First-principles data

Compound, System, Theory, Remark, Local cation–anion polar displacement normal to the interface at cation plane 2 [angstrom], Local cation–anion polar displacement normal to the interface at cation plane 3 [angstrom], Local cation–anion polar displacement normal to the interface at cation plane 4 [angstrom], Local cation–anion polar displacement normal to the interface at cation plane 5 [angstrom], Local cation–anion polar displacement normal to the interface at cation plane 6 [angstrom], Local cation–anion polar displacement normal to the interface at cation plane 7 [angstrom]
shorted metal-ferroelectric-metal structure of Pca2_1 Hf0.5Zr0.5O2(001) with Ti-terminated TiN(111) as top and bottom electrodes, "8 cation planes thick, ordered alloy, rock-salt TiN strained to fit the film, single domain, polarization counted from cubic fluorite, with Al in place of all the outermost cations and 1/2 O removed for each outermost cation at its top interface, polarized away from the top interface, planes counted from the interface that the polarization points away from", r²SCAN+rVV10, not checked against measurements; the film became distorted at an interface, 0.26, 0.22, 0.24, 0.23, 0.23, 0.16
shorted metal-ferroelectric-metal structure of Pca2_1 ZrO2(001) with Ti-terminated TiC(111) as top and bottom electrodes, "8 cation layers thick, rock-salt TiC strained to match the film, abrupt interfaces, single domain, polarization referenced to cubic fluorite, layers numbered from the interface the polarization points away from", r²SCAN+rVV10, not checked against measurements; the film became distorted at an interface, 0.27, 0.28, 0.28, 0.28, 0.28, 0.18
shorted metal-ferroelectric-metal structure of Pca2_1 Hf0.5Zr0.5O2(001) with Ta-terminated TaN(111) as top and bottom electrodes, "8 cation planes thick, ordered alloy, rock-salt TaN strained to fit the film, abrupt single-domain model, polarization counted from cubic fluorite, with 1 O removed for each outermost cation at its top interface, polarized away from the top interface, planes counted from the interface that the polarization points away from", r²SCAN+rVV10, not checked against measurements, 0.28, 0.30, 0.30, 0.30, 0.31, 0.30